DFT results

[WC] zinc blende aluminum arsenide (F-43m), (110) face, 16.1 Å film: ionization energy = 5.31 eV; vs lab value: AlAs (F-43m): ionisation energy = 6 eV
[HSE03] tetragonal In3P2As (I-4m2), (100) face, 6.4 Å film: ionization energy = 5.36 eV
[GGA-PBEsol] orthorhombic disilicon carbide (Imm2), (100) face, 9.7 Å film: ionization energy = 5.27 eV
[GGA-PBEsol] trigonal TlIn2P3 (P3m1), (11-20) face, 8.4 Å film: ionization energy = 5.14 eV
[GGA-PBE] orthorhombic tantalum pentoxide (Pmmn), (010) face, 19.7 Å film: ionization energy = 5.61 eV
[TPSS] monoclinic LaYSc2O6 (Cm), (010) face, 6.9 Å film: ionization energy = 4.40 eV
[GGA-PBE] orthorhombic titanium orthosilicate (Pmn21), (100) face, 7.0 Å film: ionization energy = 5.97 eV
[HSE] Janus SnSSe, 2D sheet, 2 layers (remark: doubtful): ionization energy = 6.87 eV
[GGA-PBE] tetragonal SnPb2S3 (I4/mmm), (110) face, 8.9 Å film: ionization energy = 4.26 eV
[GGA-PBE] ordered AlP0.25As0.5Sb0.25, (11-20) thin film, about 8 Å thick (on the ordered crystal's own axes): ionization energy = 5.16 eV
[PBE+D3(BJ)] monoclinic BiSb3Se2Te4 (Cm), 2D sheet, 1 layer: ionization energy = 4.99 eV
[DFT-LDA] rutile GeO2 (P42/mnm), (001) surface, 5.8 Å film: ionization energy = 8.34 eV
[rev-vdW-DF2] WMoO4Br4 (Pm), sheet, 1 layer: ionization energy = 6.98 eV
[HSE06+D3(BJ)] trigonal arsenic triiodide (P-31m), 2D sheet, 4 layers: ionization energy = 6.55 eV
[PBEsol+U] CdZnSe2 (Pmc21), (010) surface, 21.6 Å film: ionization energy = 5.70 eV
[HSE] orthorhombic indium(I) iodide (Cmcm), (001) face, 11.7 Å film: ionization energy = 5.40 eV
[GGA-PBEsol] orthorhombic InAl2SbAs2 (Imm2), (100) face, 4.2 Å film: ionization energy = 5.17 eV
[r²SCAN] trigonal C2Si (P3m1), (11-20) face, 4.4 Å film: ionization energy = 4.96 eV
[DFT-LDA] Mo3SeS5 (Cm), sheet, 2 layers (remark: doubtful): ionization energy = 5.06 eV
[BLYP] hexagonal NaBeAs (P63/mmc), (11-20) face, 7.6 Å film: ionization energy = 4.27 eV
[GGA-PBEsol] molybdenum disulfide, 2D sheet: ionization energy = 5.97 eV
[r²SCAN] monoclinic ordered Ga0.25Al0.75P0.25As0.75 (Cm), (010) face, 8.0 Å film: ionization energy = 5.65 eV
[GGA-PBEsol] trigonal lithium zirconium nitride (P-3m1), (10-11) face, 5.0 Å film: ionization energy = 2.79 eV
[PBE0@PBE] LiO4I (I41/a), sheet, 2 layers: ionization energy = 10.05 eV
[HSE] BiSbSeTe2, sheet: ionization energy = 5.54 eV
[GGA-PBEsol] rhombohedral ordered NaTa0.5Nb0.5O3 (R-3), (11-20) face, 5.5 Å film: ionization energy = 6.04 eV
[revPBE] tetragonal bismuth oxyselenide (I4/mmm), (101) face, 11.2 Å film: ionization energy = 4.47 eV; vs lab value: Bi2O2Se (I4/mmm): ionisation energy = 5.1 eV (n-type, valence band level)
[r²SCAN] CdTiBr6, 2D sheet: ionization energy = 7.35 eV
[LDA+SOC] 3R-molybdenum diselenide (R3m), 2D sheet, 2 layers (remark: doubtful): ionization energy = 5.23 eV
[GGA-PBE] tetragonal YScN2 (P4/mmm), (110) face, 7.1 Å film: ionization energy = 3.15 eV
[PW91] alpha-GeTe (R3m), (11-20) surface, 10.4 Å film: ionization energy = 4.88 eV
[rev-vdW-DF2] orthorhombic ordered W0.5Mo0.5Te2 (Pmmn), 2D sheet, 2 layers: ionization energy = 4.97 eV